{"compound": "sodalite-type Li4Al3Ge3O12Br", "method": "DFT (r2SCAN)", "elastic constant C11 [GPa]": 81.6, "elastic constant C12 [GPa]": 42.6, "elastic constant C44 [GPa]": 40.4}
{"compound": "Ni3Mn2Nb(PO4)6", "space_group": "P1", "method": "r²SCAN+U", "elastic constant C45 [GPa]": 7.6, "elastic constant C46 [GPa]": -0.6, "elastic constant C56 [GPa]": 8.3}
{"compound": "InGa9Sn2", "space_group": "P4/mmm", "method": "DFT (r2SCAN)", "Ga 4p orbital occupancy per atom": 1.8, "band center ε_4p − EF of occupied Ga states [eV]": -4.04, "Sn 5s orbital occupancy per atom": 1.5, "band center ε_5s − EF of occupied Sn states [eV]": -6.50, "Sn 5p orbital occupancy per atom": 2.2, "band center ε_5p − EF of occupied Sn states [eV]": -3.23}
{"compound": "Ba2AgAs", "space_group": "Fm-3m", "method": "r²SCAN+rVV10", "As 4p orbital occupancy per atom": 4.8, "barycentre of the filled part of the As 4p band referenced to the valence band edge Ev [eV]": -1.54}
{"compound": "CuInZrTeSe2", "space_group": "Cmcm", "method": "r²SCAN+rVV10", "EFG Vzz (Cu) [×10²¹ V/m²]": -0.65, "EFG asymmetry (Cu)": 0.98, "Cu quadrupolar coupling magnitude [MHz]": 3.47, "highest ν_NQR(Cu) [MHz]": 2.00, "EFG Vzz (In) [×10²¹ V/m²]": 2.95, "EFG asymmetry (In)": 0.38}
{"compound": "Mg3FeAl8Si10O36", "space_group": "C2", "method": "r²SCAN+U", "average Bader volume of Mg [Å³]": 4.8, "average Bader volume of Fe [Å³]": 10.6, "average Bader volume of Al [Å³]": 3.5, "average Bader volume of Si [Å³]": 2.7, "average Bader volume of O [Å³]": 17.4}
{"compound": "U2IrC2", "space_group": "I4/mmm", "method": "DFT (r2SCAN)", "reflectance at a wavelength of 450 nm [%]": 51, "reflectance at a wavelength of 550 nm [%]": 49, "reflectance at a wavelength of 633 nm [%]": 53, "reflectance at a wavelength of 650 nm [%]": 54}
{"compound": "ScMg2Zn6", "space_group": "P6/mmm", "method": "DFT (r2SCAN)", "unscreened plasma frequency [eV]": 5.48, "rms band velocity at the Fermi level [×10⁵ m/s]": 6.43, "product of resistivity and mean free path [×10⁻¹⁶ Ω m²]": 11.4, "lowest Drude plasma frequency [eV]": 4.95, "maximum plasma energy ħω_p [eV]": 6.42, "best-axis ρλ [×10⁻¹⁶ Ω m²]": 8.84}
{"compound": "Mg4Ir3Cu", "space_group": "I4/mmm", "method": "DFT (r2SCAN)", "enthalpy of formation [eV/atom]": -0.29}
{"compound": "BaMg2Ag4Zn", "space_group": "R-3m", "method": "DFT (r2SCAN)", "Ba 5p orbital occupancy per atom": 6.0, "band center ε_5p − EF of occupied Ba states [eV]": -14.05, "Ag 4d orbital occupancy per atom": 9.9, "band center ε_4d − EF of occupied Ag states [eV]": -5.20, "Zn 3d orbital occupancy per atom": 10, "band center ε_3d − EF of occupied Zn states [eV]": -7.69}
{"compound": "HgGaBr", "space_group": "P3m1", "method": "r²SCAN+rVV10", "Re(ε) at 633 nm": 16, "imaginary relative permittivity (2nk) at 633 nm": 4.4}
{"compound": "FrAlCr2O8", "space_group": "P-3m1", "method": "r²SCAN+U", "mean atomic volume [Å³/atom]": 17.1}
{"compound": "Mg2CrRh9", "space_group": "P4/mmm", "method": "DFT (r2SCAN)", "B0 [GPa]": 208}
{"compound": "CaIn3Ga", "space_group": "C2/m", "method": "DFT (r2SCAN)", "reflectance at a wavelength of 450 nm [%]": 73, "reflectance at a wavelength of 550 nm [%]": 73, "reflectance at a wavelength of 633 nm [%]": 74, "reflectance at a wavelength of 650 nm [%]": 74}
{"compound": "Ba8Mn8O23", "space_group": "Amm2", "method": "r²SCAN+U shifted to the HSE06 gap", "refractive index n (λ → ∞)": 2.22, "high-frequency dielectric constant ε∞": 4.92, "n(589 nm)": 2.33, "long-wavelength birefringence": 0.172, "Δn(589 nm)": 0.220, "νd": 13}
{"compound": "C26H22Cu3N8O10", "space_group": "P-1", "method": "r²SCAN+rVV10", "modulus of rigidity [GPa]": 6.9, "E-modulus [GPa]": 19.2, "Poisson ratio": 0.39, "ρ [g/cm3]": 2.00, "inverse volume compressibility [GPa]": 21.6, "universal anisotropy": 5.5}
{"compound": "CsNO3", "space_group": "Pmmn", "method": "r²SCAN shifted to the HSE06 gap", "E_onset (direct absorption, α = 1/μm) [eV]": 6.48, "calculated offset of the absorption onset above the band gap [eV]": 1.25, "E_onset (direct absorption, α = 10/μm) [eV]": 6.55, "direct contribution to the absorption coefficient at 589 nm [per μm]": 0.00, "η_max of an ideal 0.5 μm thick solar cell (direct transitions only) [%]": 0.0}
{"compound": "LaTa3O9", "space_group": "P21/m", "method": "DFT (r2SCAN)", "B0 [GPa]": 139}
{"compound": "Y3Mg3RhCu2", "space_group": "P-62m", "method": "DFT (r2SCAN)", "B0 [GPa]": 68}
{"compound": "Li2Sc(HPO4)(PO4)", "space_group": "P21", "method": "r²SCAN shifted to the HSE06 gap", "n (λ = 589 nm, E at 28° to c)": 1.64, "refractive index nb at 589 nm": 1.64, "real part of the refractive index at 589 nm with the electric field 42° off the a axis": 1.66}
{"compound": "HgMnO3", "space_group": "P-1", "method": "r²SCAN+U", "minimum manganese–oxygen bond distance d_min [Å]": 1.88, "minimum mercury–oxygen bond distance d_min [Å]": 2.15}
{"compound": "Ag2CdSnSe2S2", "space_group": "Fmm2", "method": "r²SCAN+rVV10", "B0 [GPa]": 57}
{"compound": "Tl2MgGeCl6", "space_group": "R-3", "method": "r²SCAN+rVV10", "Tl 6s orbital occupancy per atom": 2.0, "barycentre of the filled part of the Tl 6s band referenced to the valence band edge Ev [eV]": -3.31, "Tl 6p orbital occupancy per atom": 0.7, "Ge 4s orbital occupancy per atom": 2.0, "barycentre of the filled part of the Ge 4s band referenced to the valence band edge Ev [eV]": -5.35, "Ge 4p orbital occupancy per atom": 1.4}
{"compound": "Co4Al3Ge", "space_group": "Pmmm", "method": "DFT (r2SCAN)", "⟨q_Bader⟩(Co) [e]": -1.49, "⟨q_Bader⟩(Al) [e]": 2.01, "⟨q_Bader⟩(Ge) [e]": -0.09}